Simulation summary

With r2SCAN meta-GGA, we obtain for CuEuTeF (space group P4/nmm) a density of 7.43 g/cm³.
Calculations on Ga3Bi (space group Pm-3m) with r2SCAN meta-GGA (remark: elastically unstable) yield a density of 7.70 g/cm³.
With r2SCAN meta-GGA, we obtain for Zn$_4$Pd$_3$Ni (space group I4/mmm) (remark: elastically unstable) a density of 9.92 g/cm³.
Calculations on Bi$_2$GaIn$_6$ (space group C2/m) with r2SCAN+rVV10 yield a density of 8.01 g/cm³.
Calculations on Cu$_2$Ba$_2$TeSeF$_2$ (space group P4mm) with r2SCAN meta-GGA yield a density of 6.17 g/cm³.
With r2SCAN+U, we obtain for Ba$_2$Cu$_3$CmO$_6$ (space group P4/mmm) a density of 7.45 g/cm³, a total magnetic moment of 0.00 μB per formula unit and a formation energy with SOC of -2.115 eV atom⁻¹.
With r2SCAN+U, we obtain for Am$_2$FeCoO$_6$ (space group P2$_1$/c) a density of 10.29 g/cm³ and a formation energy with SOC of -2.439 eV atom⁻¹.
With r2SCAN+U, we obtain for WScMnO$_6$ (space group P4$_2$nm) a density of 6.20 g/cm³.
Calculations on ZnAlF5 (space group C2/c) with r2SCAN meta-GGA yield a density of 3.90 g/cm³.
Calculations on Ca2Ta2O7 (space group Cmc21) with r2SCAN meta-GGA yield a density of 6.38 g/cm³.
Calculations on Mn$_3$Co$_3$Cu$_2$O$_{16}$ (space group Cm) with r2SCAN+U yield a density of 4.97 g/cm³.
Calculations on BiTeO$_3$F (space group P2$_1$/m) with r2SCAN meta-GGA yield a density of 5.98 g/cm³.
Calculations on In$_2$ZnCo$_3$ (space group P4/mmm) with r2SCAN meta-GGA yield a density of 9.16 g/cm³.
With r2SCAN meta-GGA, we obtain for ZnAuPtZr (space group F$\bar{4}$3m) a density of 13.3 g/cm³.
With r2SCAN meta-GGA, we obtain for SrBi2ZrO6 (space group R3) (remark: elastically unstable) a density of 7.25 g/cm³.
Calculations on GaCuPtNi (space group F$\bar{4}$3m) with r2SCAN meta-GGA (remark: elastically unstable) yield a density of 12.6 g/cm³.
Calculations on In5GaS6 (space group P21/m) with r2SCAN meta-GGA yield a density of 4.61 g/cm³.
With r2SCAN meta-GGA, we obtain for InCa$_4$Si (space group C2/c) a density of 2.71 g/cm³.
Calculations on MoOF2 (space group I4/mcm) with r2SCAN+U yield a density of 4.21 g/cm³.
With r2SCAN+rVV10, we obtain for PaPtRbS$_3$ (space group Cmcm) a density of 6.97 g/cm³.
With r2SCAN+U, we obtain for PaCrSi$_2$O$_8$ (space group I$\bar{4}$m2) a density of 5.71 g/cm³.
Calculations on In$_7$AuLa$_2$ (space group P4mm) with r2SCAN meta-GGA yield a density of 7.96 g/cm³.
Calculations on Nb$_2$AuS$_4$ (space group P3m1) with r2SCAN+rVV10 yield a density of 6.48 g/cm³.
With r2SCAN meta-GGA, we obtain for Ba2Sr5Ca4 (space group C2/m) a density of 2.51 g/cm³.